## Ge6C5 (C2/m)
MACE-MPA-0 (machine-learned potential) results
lowest zone-centre optic mode frequency (negative when imaginary): -262.0 1/cm

## wurtzite MgO, +2.25% [1-100]/[11-20] shear strain
DFT (PBEsol) results
lowest zone-centre optic mode frequency (negative when imaginary): 188.7 1/cm
mean electronic dielectric constant ε∞: 3.012
lab value: unstrained MgO (Fm-3m): electronic permittivity 3.01 (295 K, from oscillator fit to reflectance, infrared reflectance)

## Hg4SeTe3 (P-4m2)
r2SCAN meta-GGA results
lowest zone-centre optic mode frequency (negative when imaginary): 10.81 1/cm

## Lu2ScGa9 (P-3m1)
PET-MAD-S 1.6 (machine-learned potential) results
lowest zone-centre optic mode frequency (negative when imaginary): 72.96 1/cm

## GaBAsP (R3m), uniaxial strain ∥ [1-100]: +1.5%
rev-vdW-DF2 results
lowest zone-centre optic mode frequency (negative when imaginary): 96.43 1/cm

## FeBr2, two-dimensional (2D) nanosheet
SevenNet-0 (machine-learned potential) results
lowest zone-centre optic mode frequency (negative when imaginary): 72.73 1/cm

## Cd2SeTe (R-3m), using the Sn2SeTe cell parameters
DFT-LDA results
lowest zone-centre optic mode frequency (negative when imaginary): -64.08 1/cm

## AuCuSn2 (P-3m1)
DFT (PBE) results
lowest zone-centre optic mode frequency (negative when imaginary): 76.13 1/cm

## Ge3Si (P-6m2)
GFN1-xTB (tight binding) results
lowest zone-centre optic mode frequency (negative when imaginary): 43.86 1/cm

## AlBiO3 (R-3), biaxial ε∥ = +1.2%, (0001) plane
r²SCAN+D4 results
lowest zone-centre optic mode frequency (negative when imaginary): 110.3 1/cm

## Ti2TaC2N (I4mm)
PET-OMat-S (machine-learned potential) results
lowest zone-centre optic mode frequency (negative when imaginary): 168.6 1/cm

## Pd2Au (Immm)
DFT (PBEsol) results
lowest zone-centre optic mode frequency (negative when imaginary): 105.2 1/cm

## wurtzite ZnO, biaxial ε∥ = -2.4%, (0001) plane
SevenNet-l3i5+D3(BJ) (machine-learned potential) results
lowest zone-centre optic mode frequency (negative when imaginary): 83.00 1/cm

## w-InN
DFT (PBE) results
lowest zone-centre optic mode frequency (negative when imaginary): 83.78 1/cm

## GeSi3 (P-4m2)
DFT (PBE) results
lowest zone-centre optic mode frequency (negative when imaginary): 121.7 1/cm

## InGa2As3 (Imm2), uniaxial strain ∥ [001]: +4.5%
DFT (PBEsol) results
lowest zone-centre optic mode frequency (negative when imaginary): 59.43 1/cm

## Mg2SnGeN4 (Pc)
PET-OMat-S (machine-learned potential) results
lowest zone-centre optic mode frequency (negative when imaginary): 121.1 1/cm

## β-CsCl, +2% biaxial strain parallel to (001), zero out-of-plane strain
DFT (PBEsol) results
lowest zone-centre optic mode frequency (negative when imaginary): 82.25 1/cm
mean electronic dielectric constant ε∞: 2.444
directionally averaged long-wavelength refractive index: 1.563
birefringence (ne − no): 0.009
lab value: unstrained CsCl (B1, Fm-3m): refractive index 1.534 (at 589 nm, high-temperature form); unstrained CsCl (Pm-3m): electronic permittivity 2.67

## CoPtSi2 (Pmn21)
SevenNet-l3i5 (machine-learned potential) results
lowest zone-centre optic mode frequency (negative when imaginary): 51.47 1/cm

## Zn2STe (P-4m2), -2.25% biaxial strain parallel to (110), zero out-of-plane strain
DFT (PBE) results
lowest zone-centre optic mode frequency (negative when imaginary): 66.63 1/cm

## SrCa6Pb (P4/mmm)
SevenNet-0 (machine-learned potential) results
lowest zone-centre optic mode frequency (negative when imaginary): 22.73 1/cm

## Ge5Si (P-3m1), -3% biaxial strain parallel to (0001), zero out-of-plane strain
DFT (PBEsol) results
lowest zone-centre optic mode frequency (negative when imaginary): 37.59 1/cm

## Hg2SSe (P3m1)
DFT-LDA results
lowest zone-centre optic mode frequency (negative when imaginary): 18.90 1/cm

## LaBiAl2O6 (R32)
DFT (PBEsol) results
lowest zone-centre optic mode frequency (negative when imaginary): -59.06 1/cm

## SiGe (P3m1)
GFN1-xTB (tight binding) results
lowest zone-centre optic mode frequency (negative when imaginary): 55.42 1/cm

## Hf2Ge2PI (P4mm)
PET-OMat-S (machine-learned potential) results
lowest zone-centre optic mode frequency (negative when imaginary): 72.72 1/cm

## TiSe2, sheet, -1.5% biaxial strain in its plane
PET-MAD-S 1.6 (machine-learned potential) results
lowest zone-centre optic mode frequency (negative when imaginary): 53.81 1/cm

## tetragonal SiS2 (I-42d), using the GeS2 cell parameters
SevenNet-l3i5 (machine-learned potential) results
lowest zone-centre optic mode frequency (negative when imaginary): 92.13 1/cm

## CoNi2B3 (Amm2)
SevenNet-l3i5 (machine-learned potential) results
lowest zone-centre optic mode frequency (negative when imaginary): 91.94 1/cm

## HgBe2S3 (P63mc)
MACE-MPA-0 (machine-learned potential) results
lowest zone-centre optic mode frequency (negative when imaginary): 27.35 1/cm

## GaB2N2P (P3m1), at 15 GPa
DFT-LDA results
lowest zone-centre optic mode frequency (negative when imaginary): 149.1 1/cm

## hexagonal CsMgCl3 (P63/mmc), -3.6% biaxial strain in the (0001) plane, other dimensions held
DFT (PBE) results
lowest zone-centre optic mode frequency (negative when imaginary): 35.23 1/cm
mean electronic dielectric constant ε∞: 2.761